Simulation summary

| Compound | System | Method | Remark | Reverse activation barrier from the separately adsorbed products [eV] |
|---|---|---|---|---|
| reaction NiCl* → Ni* + Cl* on Al/Ni-terminated NiAl(110) precovered with 6.4 CH per nm² | simulation cell of 0.94 nm² in the surface plane | rev-vdW-DF2 | this method missed its lab check on clean surfaces' barriers; the layer rearranges into a lower form than its reference; the surface itself rearranges; the layer has a lower arrangement that the search missed; counts from the reactant's rearranged layer | 0.49 |